{"formula": "near-interface Ga dangling bond backed by three N, SiO2 on the polar faces of GaN", "case": "0.7 Å into the GaN from interface 1, the Ga face, (0001), of GaN against SiO2, total charge 0, reaction: among the atoms of Ga• + H2S, a step that breaks Ga-O, Ga-O and S-H and forms Ga-H and Ga-S", "xc": "HSE", "remark": "one path at one site in one model; a more direct path may be much lower; the top is that of the reactants' approach, before the bond breaks; more than one step, with one saddle converged; not checked against measurements", "saddle-point energy relative to the neutral dangling bond and H2S at infinite separation [eV]": 1.51}